DFT results

Calculations on lanthanum orthoantimonate (I41/a, #88) with DFT-PBEsol yield a stiffness matrix element C13 of 76.36 GPa, a stiffness matrix element C33 of 167.5 GPa, a stiffness matrix element C44 of 33.78 GPa, a Poisson's ratio from the Hill-averaged bulk and shear moduli of 0.386, a longitudinal acoustic velocity (polycrystalline average) of 5.035 km/s and a S-wave velocity of the polycrystalline material of 2.167 km/s.
With DFT-HSE06, we obtain for SrZn5 (P6/mmm, #191) a formation energy per atom of -0.1 eV/atom.
With DFT-r2SCAN, we obtain for Al4GaN5 (Immm) (-3.6% biaxial strain in the (001) plane) a static dielectric constant of 18.
With optPBE-vdW, we obtain for Rh3Cu6In2Sn (C2/m) an average volume per atom of 15 Å3/atom.
Calculations on RaCu2Cl6 (Immm) (on the lattice of RaAg2Cl6) with DFT-HSE06 (remark: doubtful: it relaxed to a cell whose proportions differ from the given one's by over 8%) yield an electronic DOS in a window of about ±0.2 eV centered on the Fermi energy of 0.177 states/eV per atom.
With SevenNet-l3i5+D3(BJ) (machine-learned potential), we obtain for Ba2HgO2Br2 (C2/m) a bulk modulus of 38 GPa.
With vdW-DF2, we obtain for CsRbLi4BiSb (Pmm2, #25) a wavenumber of the lowest-lying optical phonon at the Brillouin zone centre (negative if imaginary) of 37.04 1/cm.
Calculations on KInO2 (P63/mmc, #194) (+1% biaxial strain in the (11-20) plane) with DFT (LDA) yield a wavenumber of the lowest-lying optical phonon at the Brillouin zone centre (negative if imaginary) of 56.16 1/cm.